First-principles data

We ran optB88-vdW//rev-vdW-DF2 on SiCl<sub>2</sub>F<sub>2</sub> adsorbed at the Ru/Si-terminated (110) face of CsCl-type RuSi (remark: the same calculation in rev-vdW-DF2 missed its lab check on binding energies) and found that its harmonic free energy of adsorption at 10 Pa (200 °C) is 0.78 eV, its harmonic free energy of adsorption at 10 Pa (300 °C) is 1.01 eV and its harmonic free energy of adsorption at 10 Pa (400 °C) is 1.24 eV.

We ran optB88-vdW on rev-vdW-DF2 geometries on an ordered monolayer of the thiol C10H5F17S (R-SH → RS* + H*, R = 1H,1H,2H,2H-perfluorodecyl, H* on a surface anion) on bare wurtzite ZnO(10-10) (remark: this kind of calculation missed its lab check) and found that its packing density with the lowest energy per molecule (out of 1.99, 2.39 and 2.98) is 2.39 molecules/nm².

When H interstitial near the amorphous Al<sub>2</sub>O<sub>3</sub>/amorphous In<sub>3</sub>GaZn<sub>2</sub>O<sub>8</sub> interface (d = 2.8 Å from interface 1 into a-In<sub>3</sub>GaZn<sub>2</sub>O<sub>8</sub>, bonding: 1 O (q = +1), 1 In + 1 Zn (q = -1)) is calculated with TASK (remark: one site in one model; one charge is only metastable; the glass itself may hold the carrier; its depth differs with its charge; the same calculation in HSE06 missed its lab check), the transition level above valence band of amorphous In3GaZn2O8 (+1/-1) is 2.29 eV.

When monoclinic (P21/c) Hf0.5Zr0.5O2 with Fe on 12.5% of the cation sites and compensating vacancies on 3.12% of the O sites (stress-free, one quasi-random Hf14Zr14Fe4O62 cell) is calculated with r2SCAN+rVV10, the effective coordination number of O is 3.3 and the mean bond length of O is 2.109 Å.

We ran LDA on a bilayer of WSSe (S-W-Se from the bottom) on MoSSe (Se-Mo-S from the bottom) in AbA BcB stacking (stacking listed bottom to top, anions in uppercase, layers strained to a common in-plane lattice constant) (remark: not checked against measurements) and found that its interlayer spacing between the facing atomic planes is 2.871 Å, its electrostatic potential step (vacuum above minus below) is -71.7 mV, its interlayer shear mode of rigid layers is 20.6 cm-1 and its interlayer breathing mode of rigid layers is 31.6 cm-1.

We ran PBEsol on a P atom occupying an Al lattice site (P<sub>Al</sub>) in L12 scandium trialuminide (#221) (remark: not checked against measurements) and found that its change in formation energy at a hydrostatic volume change of -1.5% is -29 meV, its change in formation energy at a hydrostatic volume change of +1.5% is 26 meV, its change in formation energy at -2% biaxial strain in the (001) plane in the most favourable orientation is -178 meV, its change in formation energy at +2% biaxial strain in the (001) plane in the most favourable orientation is -17 meV, its change in formation energy at -1% strain under uniaxial stress along [100] in the most favourable orientation is -34 meV and its change in formation energy at +1% strain under uniaxial stress along [100] in the most favourable orientation is -31 meV.

When tetrakis(dimethylamido)hafnium adsorbed on a full inhibitor layer of methanesulfonic acid (bound by MeSO3H + OH* → CH3SO3* + H2O; 3.4 per nm²) on a-SiO<sub>2</sub> (4.1 OH/nm²) (1.45 nm² supercell, gas pressure 10 Pa) is calculated with transition-state theory on optB88-vdW//r2SCAN+rVV10 (remark: not checked against measurements; one patch of a glass that a learned potential made; the adsorbed precursor has a lower state, perhaps behind a barrier; the slab has a lower form; with estimated vibrations), the log10 of the equilibrium fractional coverage by the intact molecule, ignoring reactions (250 °C) is -8.5.

We ran a collision-limit estimate on ωB97M-V//PBE0-D3(BJ) on the gas-phase reaction Ga(MeCp) → Ga + MeCp (remark: not checked against measurements) and found that its log10 of an upper bound on the high-pressure rate constant in s⁻¹ (200 °C) is -20.2, its log10 of an upper bound on the high-pressure rate constant in s⁻¹ (300 °C) is -13.7 and its log10 of an upper bound on the high-pressure rate constant in s⁻¹ (400 °C) is -9.1.

We ran r2SCAN on a Zn atom (bonded to 4 O; 3.28 Å from the defect) at an O vacancy (charge 0; the missing O was bonded to 3 In and 1 Ga; nearest metals In at 1.7 Å, Ga at 1.8 Å, In at 2.4 Å, In at 2.6 Å and Zn at 3.3 Å) in amorphous InGaZnO4 of low density (5.53 g/cm³) (remark: such values missed their lab check; a learned potential made the glass; the sign means little, as η is near 1) and found that its quadrupole coupling C_Q of ⁶⁷Zn is -24.0 MHz and its field-gradient asymmetry η is 0.90.

When TiF on the Al-terminated (110) surface of Al<sub>3</sub>Ti is calculated with rev-vdW-DF2, the net Bader charge on the adsorbate is 0.50 e, the work function change on adsorption (one adsorbate per 1.4 nm²) is 0.40 eV and the highest harmonic wavenumber of the adsorbate is 677 cm-1.

When a Si atom (in C3H9Si; bonded to 3 C, and to F of the surface) of reacted SiHMe3 (split into C3H9FSi (with F from the slab, with no bond to the surface) and H (on Si)) on F/Si(100)-(2×1) (1 ML, one F per dimer atom) (surface coverage 0.85 nm⁻²) is calculated with PBEsol ΔSCF on r2SCAN+rVV10 geometries (remark: not checked against measurements; other products may be lower), the core-level Si 2p3/2 binding-energy shift (relative to Si bonded to H and 3 C in gaseous SiHMe3) is 1.00 eV.

We ran HSE06 on a substitutional O dopant (O<sub>Ge</sub>) in diamond-cubic germanium (#227) (spin-polarized, total moment 1 μB at charge state -1 and 0 μB at charge state -2) (remark: it has rearranged away from the named sites; such barriers missed their lab check, and real ones can be far lower) and found that its classical capture barrier from the configuration-coordinate curves (electron capture at charge -1) is 0.01 eV, its Marcus capture barrier (electron capture at charge -1) is 0.01 eV and its Marcus capture barrier (hole capture at charge -2) is 0.41 eV.

When tricarbonyl(trimethylenemethane)ruthenium adsorbed on a full inhibitor layer of trimethoxy(propyl)silane (bound by Si(nPr)(OMe)3 + H* → SiC5H13O2* + CH4O; 2.5 per nm²) on a-HfO<sub>2</sub> (6.7 OH/nm²) (1.19 nm² of surface per supercell) is calculated with r2SCAN+rVV10 (remark: one patch of a glass that a learned potential made), the shortest distance from the molecule's H to an inhibitor's O is 2.36 Å, the height of the precursor's Ru above the undisturbed layer's top heavy atom is 1.5 Å and the net Bader charge of the adsorbed molecule is -0.01 e.

When a Ga vacancy with added H near the interface of amorphous Al<sub>2</sub>O<sub>3</sub> on amorphous InGaZnO<sub>4</sub> (2.2 angstroms inside the InGaZnO<sub>4</sub> (amorphous) from interface 1) is calculated with HSE06 (remark: one site in one model; the passivant doesn't stay bonded at the defect; includes a wider rearrangement of the stack; its depth differs with its charge; this method missed its lab check), the transition level above valence band of amorphous InGaZnO4 (+2/0) is 1.58 eV.

We ran rev-vdW-DF2//r2SCAN+rVV10 on the etch step (*N)2SiF2 + HF(g) + NH3(g) → (*N)SiF3 + *NH + NH3(g) (HF breaking the Si-N back bond, with NH3 as the proton's relay; once the site has reacted with 1 HF) on amorphous Si<sub>3</sub>N<sub>4</sub> surface terminated with 4.3 NH<sub>2</sub> and 4.3 NH per nm² (cleavage of the 1.75 Å bond of the Si initially coordinated by F at 1.59 and 1.61 Å and N at 1.73 and 1.75 Å, cell area 1.16 nm²) (remark: r2SCAN+rVV10 missed its lab check on barriers; a lower path may exist; its edge-sharing tetrahedra may be unusually reactive; one patch of a glass that a learned potential made; one site of one small amorphous model; the surface is metastable, as it has a lower form) and found that its activation barrier (from the adsorbed state) is 1.24 eV, its transition-state energy (relative to the separated reactants) is 0.03 eV and its reverse barrier (from the adsorbed products) is 1.72 eV.

When an In atom (neighbours O at 2.13, 2.17, 2.18, 2.26, 2.26 and 2.38 Å; nearest metal Ga at 3.31 Å; 4.84 Å from the defect) at an O vacancy holding one H (charge 0; as H on metal; the missing O was bonded to 1 In and 2 Ga; nearest metals Ga at 1.6 Å, Ga at 1.7 Å, In at 2.9 Å, Ga at 3.1 Å and Ga at 3.2 Å) in amorphous ternary oxide containing indium and gallium in a mole ratio of 1 to 2 is calculated with HSE06 on r2SCAN geometries (remark: not checked against measurements; a learned potential made the glass; this method's Ga and In couplings were 30 to 70% too small in two measured radicals; the isotropic part lacks core polarization; this form is never the stable one in HSE06), the isotropic ¹¹⁵In hyperfine coupling is 86.0 MHz, the principal ¹¹⁵In hyperfine value (smallest in size) is 83.0 MHz, the principal ¹¹⁵In hyperfine value (middle in size) is 83.0 MHz and the principal ¹¹⁵In hyperfine value (largest in size) is 92.0 MHz.